First-principles data

niobium cobalt nickel silicide (NbCoNiSi2) (space group I-4m2) | RPA@PBEsol (remark: doubtful: it includes the strain energy of another functional's geometry) | formation enthalpy -0.46 eV per atom
IrPdO4 (space group Cmmm) | hybrid DFT (HSE06) | formation enthalpy -0.52 eV per atom
potassium platinum oxide (K2PtO2) (space group Cmc21) | DFT (PBEsol) | formation enthalpy -1.08 eV per atom
titanium tantalum carbide (Ti3TaC) (space group Pm-3m) | DFT (PBEsol) | formation enthalpy -0.27 eV per atom
Cd4Br3Cl5 (space group Pm) | rev-vdW-DF2 (remark: doubtful: it includes the strain energy of another functional's geometry) | formation enthalpy -1.17 eV per atom
In4Ga3Sb3As4 (space group R3m) | DFT-LDA (remark: doubtful: it includes the strain energy of another functional's geometry) | formation enthalpy -0.14 eV per atom
InGa2Al3Se3S3 (space group P31m) | r²SCAN+D3(BJ) | formation enthalpy -0.84 eV per atom
SrZnO2 (strontium zinc oxide) (space group Pnma) | r²SCAN+D3(BJ) | formation enthalpy -2.37 eV per atom
Ca-Ag-Zn-Hg compound Ca2Ag8ZnHg (space group P-6m2) | DFT (r2SCAN) | formation enthalpy -0.17 eV per atom
Cd2Cl3Br (space group Pmm2) | PET-OMat-S+D3(BJ) (machine-learned potential) | formation enthalpy -1.24 eV per atom
Cd5SSe3Te (space group Imm2) | DFT (r2SCAN) | formation enthalpy -0.72 eV per atom
calcium lead titanium oxide (CaPbTi2O6) (space group P4mm) | DFT-LDA | formation enthalpy -3.11 eV per atom
Y2H2ClI3 (space group P3m1) | rVV10 | formation enthalpy -1.59 eV per atom
Ni-Pt compound NiPt3 (space group Pmmm) | DFT (PBEsol) | formation enthalpy -0.02 eV per atom
Ni-Au compound NiAu (space group P4/nmm) | DFT (PBEsol) | formation enthalpy 0.08 eV per atom
Ba-Cd-Ag compound Ba2Cd3Ag (space group R-3m) | hybrid DFT (HSE06) (remark: doubtful: it includes the strain energy of another functional's geometry) | formation enthalpy -0.25 eV per atom
zinc copper silicide (ZnCuSi) (space group F-43m) | DFT-LDA | formation enthalpy 0.08 eV per atom
In3AlP3Sb (space group Pmm2) | DFT (PBEsol) | formation enthalpy -0.20 eV per atom
hafnium titanium boride (HfTiB4) (space group Pmmm) | SevenNet-l3i5 (machine-learned potential) | formation enthalpy -1.04 eV per atom
Nb4GaC2P (space group P-6m2) | optB88-vdW | formation enthalpy -0.73 eV per atom
MgZr2Au (space group P4mm) | DFT (PBEsol) | formation enthalpy -0.33 eV per atom
Li2GeSSe2 (space group Imm2) | DFT (PBEsol) | formation enthalpy -0.77 eV per atom
Ga5P4As (space group Imm2) | DFT (r2SCAN) | formation enthalpy -0.51 eV per atom
ScZrGe (space group P4/nmm) | DFT (PBEsol) | formation enthalpy -0.73 eV per atom
Zr4CO3 (space group P2/m) | DFT-LDA (remark: doubtful: it includes the strain energy of another functional's geometry) | formation enthalpy -2.45 eV per atom
cesium sodium indium chloride (Cs2NaInCl4) (space group P2/m) | rSCAN (remark: doubtful: it includes the strain energy of another functional's geometry) | formation enthalpy -1.79 eV per atom
tin aluminum niobium oxide (Sn2AlNbO6) (space group Pmm2) | DFT (PBEsol) (remark: doubtful: it relaxed to a cell whose proportions differ from the given one's by over 8%) | formation enthalpy -2.16 eV per atom
PbAl4Sb4S (space group R3m) | WC | formation enthalpy -0.19 eV per atom
Hf-Ti-Mo compound HfTi2Mo (space group Immm) | hybrid DFT (HSE06) | formation enthalpy -0.03 eV per atom
Na2ZnO2 (space group R-3m) | r²SCAN+rVV10 (remark: doubtful: it includes the strain energy of another functional's geometry) | formation enthalpy -1.27 eV per atom [lab value: Na2ZnO2 (phase not stated): formation enthalpy = -188 kcal/mol (298 K)]
ScAgSe2 (space group P3m1) | RPA@r²SCAN | formation enthalpy -1.23 eV per atom
ScPd2AgGa2 (space group P-3m1) | N12 (remark: doubtful: it includes the strain energy of another functional's geometry) | formation enthalpy -0.64 eV per atom